Simulation summary

FeNb8S9 (#160), close dopant pair by r²SCAN => density of states within about 0.4 eV of the Fermi level 0.563 states/eV per atom, spin polarisation near the Fermi level -12.73 %, net spin moment of the cell 5.397 μB, largest spin moment on one atom 3.163 μB
Fe4Pd5 (#139), substitutional Cr on the Fe site (Cr_Fe), 1 in every 12 substituted by MACE-MPA-0 (machine-learned potential) (remark: doubtful: the result may have an error that comes from the set-up or the analysis) => substitution energy 0.37 eV